Calculated properties

- Ru [P63/mmc, No. 194], (0001) cleavage through a layer of substitutional Sn on Ru sites, Sn coverage 3.95 atoms nm⁻² or 1 per 4 primitive 1×1 cells, no net cell charge, cleavage through a 2.13 Å interlayer gap, Sn on the relaxed free surface after separation: DFT-r2SCAN (remark: r2SCAN probably overstates the clean faces' magnetism) work function (of the face with Sn) 4.58 eV
- Rh [Fm-3m, No. 225], (111) cleavage through a layer of substitutional Mn on Rh sites, Mn coverage 4.0 atoms nm⁻² or 1 per 4 primitive 1×1 cells, no net cell charge, cleavage through a 2.19 Å interlayer gap, Mn on the relaxed free surface after separation: DFT-r2SCAN (remark: r2SCAN probably overstates the clean faces' magnetism) work function (of the face with Mn) 4.90 eV
- MoC [P-6m2], (0001) surface, WC-type structure, 16.9 Å slab, relaxed in the 1×1 cell, cut between atomic planes 1.41 Å apart, with Mo outermost on one side and C on the other: DFT-r2SCAN work function (on the side cut with Mo outermost) 4.77 eV, work function (on the side cut with C outermost) 6.28 eV
- nickel silicide NiSi2, (375) surface, CaF2 type, unreconstructed, vicinal of (111), intact Si-Ni-Si terrace layer, 2nd lowest-energy edge (PBEsol, midpoint μ), min. CN = 5 at Si, stoichiometric: r²SCAN+rVV10 on rescaled PBEsol geometries (remark: not checked against measurements) work function 4.92 eV
- (11-27)-oriented Ti surface [P63/mmc, No. 194], miscut from (0001), without reconstruction: RPBE on rescaled PBEsol geometries (remark: not checked against measurements) work function 3.40 eV; vs measured: Ti (hcp, P63/mmc): work function 4.33 eV